First-principles data

PBEsol on HSE06 geometries run on diamond cubic Si (Fd-3m), Te on Si's site next to a vacancy of Si, charge +1, spin 1/2, about Cs symmetry, nucleus: Si with 4 Si at 2.35 to 2.36 Å, 5.9 Å from the atom with the most spin finished: site spin magnetisation (Voronoi-cell integration) = 0.015 electrons
DFT-PBEsol run on Σ25 (534)[11-2] symmetric tilt grain boundary in CsCl-type NiAl (remark: not checked against measurements; the work of separation may be too high; may not be converged; the cut leaves faces that lie above the crystal's plain ones) finished: work of separation (W_sep) = 3.59 J/m2
r2SCAN with HSE06 band edges run on 3C-SiC (F-43m), Ni on C's site, in the growth that favours it most, with chemical potentials relative to the elements of -0.63 eV for Ni and -0.28 eV for C (remark: not checked against measurements) finished: energy of formation for net charge +2 with the electron chemical potential at the VBM = 1.78 eV, energy of formation for net charge 0 with the electron chemical potential at the VBM = 5.48 eV, energy of formation for net charge -1 with the electron chemical potential at the VBM = 8.30 eV
DD-PBE0 on HSE06 geometries run on hexagonal gallium nitride, gallium vacancy next to oxygen replacing nitrogen (VGa–ON), charge +1, spin 3/2, about Cs symmetry, nucleus: N with 3 Ga at 1.93 to 1.94 Å, with the most spin, mean of 3 alike (remark: a state with opposed spins is lower; the ground state is unsure) finished: a_iso(¹⁴N) = 10.3 MHz, axial part b of the ¹⁴N hyperfine interaction (A∥ = a_iso + 2b) = 12.9 MHz, C_Q(¹⁴N) = 4.37 MHz, site spin magnetisation (Voronoi-cell integration) = 0.861 electrons
DFT (r2SCAN) run on amorphous Ga2O3, O atom (bonded to 3 Ga; 3.36 Å from the defect) at an O vacancy holding one H (charge +1; as H on metal; the missing O was bonded to 3 Ga; nearest metals Ga at 1.7 Å, Ga at 2.0 Å, Ga at 2.0 Å, Ga at 2.9 Å and Ga at 3.1 Å) (remark: not checked against measurements; a learned potential made the glass; without the cell's charged background, about 0.2 eV higher per unit of positive charge; with the core hole its sign may differ) finished: O 1s binding energy shift without final-state effects, relative to the O average in the defect-free film = 0.57 eV, initial-state O 1s core-level binding energy shift relative to the same atom in the defect-free structure = 0.16 eV
TASK on r2SCAN geometries run on 3C-SiC (F-43m) with Bi on 1.56% of the Si sites (7.6×10²⁰ cm⁻³), periodic array of neutral dopants, at the undoped r2SCAN lattice, no spin-orbit coupling (remark: not checked against measurements) finished: doped-to-undoped band velocity ratio at the Fermi surface, corrected for supercell band folding = 0.99, spectral weight of the unfolded band at the Fermi surface = 99 %, Bi-derived fraction of the band at the Fermi level E_F = 2.8 %, host band weight on the substitution site before doping (at the Fermi surface) = 1.1 %
DFT (r2SCAN) run on nickel monosilicide (Pnma), silver replacing silicon (AgSi) finished: defect relaxation volume (192-site supercell) = 5.7 Å^3, distance from the point-defect atom to the closest nickel atom = 2.49 Å, Δr(Ag), displacement of the defect atom from the site centre = 0.13 Å, net atomic charge of the Ag defect atom from Bader analysis = -0.08 e
a collision-limit estimate on r2SCAN-D4//PBE0-D3(BJ) with Lindemann falloff run on gas-phase reaction Ru(CH2CHCHCH2)(CO)3 → Ru(CH2CHCHCH2)(CO)2 + CO (remark: not checked against measurements) finished: log10 of the upper-bound rate coefficient in s⁻¹ (300 °C, 100 Pa N₂ buffer gas) = 1.8
HSE06 on r2SCAN+rVV10 geometries run on wz-AlN with a cation-site Gd concentration of 33.3%, zero stress, single Al₃₂Gd₁₆N₄₈ SQS, homogeneous polarization switching via the nonpolar h-BN-like phase (remark: 4f levels left out) finished: calculated energy band gap (at the transition state) = 2.30 eV
r2SCAN+rVV10 run on monoclinic (P21/c) ZrO2 with N on 1.56% of the anion sites and F on 1.56% of the anion sites, Zr₃₂O₆₂NF supercell, zero stress finished: mean static dielectric constant at fixed strain = 19.6, smallest eigenvalue of the static ε_r tensor at zero strain change = 16.2, intermediate principal component of the static permittivity tensor (clamped) = 20.6, highest principal static relative permittivity at constant strain = 21.9
r2SCAN+rVV10 run on amorphous Si₃₆F₈O₆₈ representing fluorosilicate glass (SiOF) with 7 at.% F, reaction Si-O + HCl → Si-Cl + H-O of one molecule with one Si-O bond, at the TS for cleavage of one typical Si–O bond (length 1.62 Å, Si–O–Si angle 142°, Si center bound to 4 O, departing O to 2 Si) (remark: the glass is a bond-switching model; the highest of 2 saddles) finished: partial charge of the attacked silicon from Bader analysis = 3.24 e, AIM charge on the departing oxygen atom = -1.55 e, QTAIM charge of the molecule's Cl atom = -0.64 e, QTAIM charge of the transferred H atom = 0.60 e
optB88-vdW//rev-vdW-DF2 run on elementary step *ZnBr + *H → *Zn + *HBr over W(110) (remark: the same calculation in rev-vdW-DF2 missed its lab check; a lower path, on which other bonds change too, may exist; no saddle, and the path may rise further) finished: barrier along the proposed path, relative to the separately adsorbed reactants = 2.06 eV
CCSD(T)//PBE0-D3(BJ) run on the gas-phase reaction SbCl2(OH) → SbCl2 + OH (remark: not checked against measurements) finished: bond strength as the dissociation enthalpy at T = 298 K = 352.9 kJ mol⁻¹
r2SCAN + T-matrix and Boltzmann transport run on diamond-cubic germanium, iron interstitial (Feᵢ), charge state +1, 3 unpaired electrons, free-carrier scattering neglected (remark: this method missed its lab check on dopants that give free carriers; leaves out scattering by the defect's spin or reorientation; rough, as its electronic state depends on the k-points; rough, as an atom is too loosely held to be harmonic) finished: lattice contribution to the thermal conductivity at 300 K with 1 × 10¹⁷ defects per cm³ = 60.1 W/mK, lattice thermal conductivity at 300 K for a defect concentration of 1 × 10¹⁸ cm⁻³ = 58.7 W/mK, phonon thermal conductivity at 300 K and a defect density of 1 × 10¹⁹ cm⁻³ = 52.0 W/mK, lattice thermal conductivity at 300 K for a defect concentration of 1 × 10²⁰ cm⁻³ = 33.2 W/mK, phonon thermal conductivity at 300 K and a defect density of 1 × 10²¹ cm⁻³ = 13.0 W/mK
PBEsol on r2SCAN geometries run on ditantalum nitride (P3̄1m), vacancy-mediated tungsten diffusion, occupying the Ta lattice site, associated with a missing Ta atom (remark: not checked against measurements; activation energies built on it missed their lab check) finished: migration barrier within the (001) plane = 3.82 eV, upper bound on the migration barrier for three-dimensional diffusion = 4.26 eV, peak energy of the highest impurity–vacancy exchange step, measured from the most strongly bound impurity–vacancy pair = 3.82 eV
r2SCAN with a full core hole run on amorphous In-Zn-O with In:Zn = 1:1, hydroxyl's O at interstitial H (charge +1) (remark: such values missed their lab check; a learned potential made the glass; some sites aren't minima in HSE06; most sites include a lasting rearrangement of the glass) finished: average O K-edge XAS onset for the 3 atoms with 1 In and 2 Zn nearest neighbors (σ_abs = 0.25 Mb, 1 eV broadening, calibrated against the measured peak of ZnO) = 533.57 eV, photon energy at which the O K-edge absorption cross-section rises to 0.25 Mb (mean of the 3 sites where the absorber is bonded to 3 Zn, 1 eV broadening, calibrated on the experimental ZnO peak) = 533.42 eV, centre of gravity of the oxygen K-edge absorption spectrum over 528–548 eV, with 1 eV broadening and calibration to the measured peak of ZnO, averaged across 15 sites = 539.32 eV, O K-edge absorption centroid (528–548 eV, 1 eV broadening, calibrated to the measured ZnO peak, minimum over 15 sites) = 538.77 eV, O K-edge NEXAFS centroid position over 528–548 eV, highest among 15 sites, after broadening by 1 eV and aligning to the peak measured for ZnO = 539.68 eV, 1-sigma spread of the intensity-weighted mean energy of the O K-edge absorption over 15 sites = 0.24 eV
r2SCAN+rVV10 run on clean molybdenum (110) surface, Mo(CO)6 adsorbed on a full inhibitor layer of pyrrole (bound by pyrrole → C4H4N* + ½ H2; 4.6 per nm²), less one molecule per cell,, 1.54 nm² periodic slab model finished: closest approach of the molecule's O to any surface Mo atom = 2.26 Å, z-position of the precursor Mo relative to the top heavy atom of the undisturbed layer = 0.9 Å, net QTAIM (Bader) charge of the adsorbed species = -0.24 e
rev-vdW-DF2 run on dissociation of adsorbed SiO into adsorbed O and adsorbed Si on the Si-terminated NiSi₂(111) surface (remark: not checked against measurements) finished: reaction energy E_rxn, non-interacting separate adsorbates = 1.06 eV
B3LYP-D4/C-PCM run on the second transition state in the aqueous cleavage of the Si-O bond of Si(OSi(OH)3)(OH)2-OSi(OH)3 (a cluster model of SiO2) by H3PO4, 3 further explicit waters, etchant at 1 mol/L, associative path; at this point: Si-O breaks and H transfer finished: Si–O distance to the leaving group = 1.875 Å, abs(ν_imag) = 415 cm-1
HSE06 on r2SCAN geometries run on amorphous In-Ga-Zn oxide (In:Ga:Zn = 2:3:1), O atom (bonded to 3 Ga; 3.38 Å from the defect) at interstitial H (charge -1; as H on metal; nearest metals Zn at 1.6 Å, Ga at 2.6 Å, Ga at 2.7 Å, Ga at 3.1 Å and Ga at 3.1 Å) (remark: such values missed their lab check; a learned potential made the glass; usually not the lowest form at this charge) finished: ¹⁷O quadrupolar coupling constant C_Q = 4.46 MHz
scalar-relativistic r2SCAN run on two-atom system of uncharged C and Zn in free space, lowest-energy electronic solution found finished: ε_HOMO(R = 0.125 Å) = -8.34 eV, ε_HOMO(R = 0.15 Å) = -7.95 eV, ε_HOMO(R = 0.2 Å) = -7.52 eV, ε_HOMO(R = 0.25 Å) = -7.50 eV, ε_HOMO(R = 0.3 Å) = -7.58 eV, ε_HOMO(R = 0.35 Å) = -7.61 eV
DFT (r2SCAN) run on gallium arsenide (F4̄3m), ordered substitutional alloy with Y occupying 1/8 of the Ga sites, charge-neutral Ga₇YAs₈ cell with F4̄3m symmetry, under [111] uniaxial tensile stress, remaining stresses zero (remark: on a k-mesh that may miss the band edges) finished: calculated band gap at 0% tensile strain (highest occupied to lowest unoccupied level, zero if the solute adds carriers) = 0.68 eV, calculated band gap at 1% tensile strain (highest occupied to lowest unoccupied level, zero if the solute adds carriers) = 0.62 eV, calculated band gap at 2.5% tensile strain (highest occupied to lowest unoccupied level, zero if the solute adds carriers) = 0.52 eV, calculated band gap at 5% tensile strain (highest occupied to lowest unoccupied level, zero if the solute adds carriers) = 0.34 eV, calculated band gap at 7.5% tensile strain (highest occupied to lowest unoccupied level, zero if the solute adds carriers) = 0.18 eV, calculated band gap at 10% tensile strain (highest occupied to lowest unoccupied level, zero if the solute adds carriers) = 0.09 eV
PBE0-D3(BJ)/SMD//B3LYP-D4 run on aqueous reaction HF + H16O2Si10 (SMILES O[Si]1(O)[SiH]2[SiH2][SiH]3[SiH2][SiH]([SiH2]2)[SiH2][SiH]1[SiH2]3) → H17FO2Si10 (SMILES O[Si](O)(F)[SiH]1[SiH2][SiH]2[SiH2][SiH2][SiH2][SiH]([SiH2]2)[SiH2]1), undissociated species, c = 1 mol/L, pure H2O as implicit solvent only (remark: checked against only a few measurements; the continuum hydrates HF too weakly) finished: reaction Gibbs energy Δ_rG at 25 °C = -87.9 kJ mol⁻¹
PBEsol ΔSCF on r2SCAN+rVV10 geometries run on bare (001) surface of monoclinic HfO₂, Cl atom (in Cl3Ti; bonded to Ti, and to Hf of the surface) of reacted TiCl4 (split into Cl3Ti (on Hf and O) and Cl (on Hf)), at a coverage of 0.95/nm² (remark: not checked against measurements; the surface is metastable, as it has a lower form; other products may be lower) finished: ΔE_B(Cl 2p3/2) relative to Ti-bonded Cl in TiCl₄ gas = -1.45 eV